{"compound": "α-cristobalite SiO2(101) with 4.9 single silanols per nm²", "system": "reaction O-Zr(NMe2)3* + NH3 → O-Zr(NH2)(NMe2)2* + HNMe2 (co-reactant's ligand exchange; following O-H* + Zr(NMe2)4 → O-Zr(NMe2)3* + HNMe2; the grafted Zr is bonded to one O and one OH of the surface), 1.63 nm² cell", "method": "ωB97M-V//r2SCAN+rVV10", "remark": "not checked against measurements", "E_ads before reaction (negative = bound) [eV]": -0.76, "reaction energy ΔE, separated reactants → separated products, at the most favorable site found [eV]": -0.03}
{"compound": "H-covered InP(001), 2×2 reconstructed", "system": "reaction Zn(CH3)2(g) + H* → ZnCH3* + CH4(g) (exchange with a surface group; the molecule's C atom bonds to the surface group's H atom, and the rest of the molecule stays on the surface) at a surface P atom, one H on each dimer, 1.39 nm² cell", "method": "HSE06-D3(BJ)//r2SCAN+rVV10", "remark": "not checked against measurements", "E_ads before reaction (negative = bound) [eV]": -0.71, "E_rxn (separated products vs. separated reactants) [eV]": -1.26, "energy of reaction from isolated reactants to adsorbed products, before any product desorbs [eV]": -1.52, "E_des of the gaseous product [eV]": 0.26}
{"compound": "Si(100)-(2×1)-H with singly H-terminated dimer atoms", "system": "reaction Si-H* + SiMe3(NC4H8) → Si-SiMe3* + pyrrolidine (ligand exchange on a hydrogen-ended surface), 1.18 nm² cell", "method": "RPBE//r2SCAN+rVV10", "remark": "not checked against measurements", "E_ads before reaction (negative = bound) [eV]": 0.37, "E_rxn (separated products vs. separated reactants) [eV]": 0.44, "energy of reaction from isolated reactants to adsorbed products, before any product desorbs [eV]": 0.68, "E_des of the gaseous product [eV]": -0.24}
{"compound": "otherwise H-covered Si(001)-2×1, with one Ge atom just under the site", "system": "reaction Si2H6(g) → SiH3* + SiH3* (dissociative adsorption) at the two atoms of one dimer (bare Si and bare Si), 2.36 nm² cell", "method": "ωB97M-V//r2SCAN+rVV10", "remark": "not checked against measurements", "E_ads before reaction (negative = bound) [eV]": -0.58, "energy change on going from the separated reactants to the product [eV]": -2.80}